Calculated properties

Task: estimate the HSE06@PBE result for the (11-20) facet of BeHgMgS3 (P3m1, no. 156) (5.8 Å thick film).
Answer: theoretical energy gap 3.09 eV

Task: estimate the DFT-HSE06 result for a (10-10)-oriented film of SnAuSc (slab thickness of about 8 Å, indexed in the ordered cell, Au atoms nearest the surface replaced with Pd).
Answer: theoretical energy gap 0.00 eV

Task: estimate the HISS+SOC result for the (110) facet of Sn2BaO3 (C2/c, no. 15) (10.0 Å thick film).
Answer: theoretical energy gap 2.01 eV

Task: estimate the DFT-PBEsol result for Zr12O3N (P312, no. 149).
Answer: theoretical energy gap 0.00 eV

Q: What does HSE12+SOC give for a two-dimensional crystal of WTaS3Se (Pm, no. 6) (1-layer)?
A: The theoretical energy gap is 0.00 eV.

Task: estimate the DFT (LDA) result for Al4Ni5Sc (P4/mmm, no. 123).
Answer: theoretical energy gap 0.00 eV

Q: What does DFT-r2SCAN give for the (11-20) surface of Hf2PdNi3Al2 (P3m1) (4.1 Å film)?
A: The theoretical energy gap is 0.00 eV.

Q: What does DFT-HSE06 give for the (001) facet of InCu5Au6 (P2/m, no. 10) (6.6 Å thick film)?
A: The theoretical energy gap is 0.00 eV.

Task: estimate the HISS+SOC result for MoVTaC2 (R3m, no. 160).
Answer: theoretical energy gap 0.00 eV

Q: What does DFT-HSE06 give for NbZrNO3 (P21, no. 4)?
A: The theoretical energy gap is 3.77 eV.

Task: estimate the DFT-HSE06 result for a (110)-oriented film of BiAu2Sr2 (slab thickness of about 14 Å, surface indexed in the ordered cell).
Answer: theoretical energy gap 0.00 eV

Task: estimate the DFT-r2SCAN result for the (10-10) surface of Sc2Ni3Zn (P63/mmc) (8.6 Å film).
Answer: theoretical energy gap 0.00 eV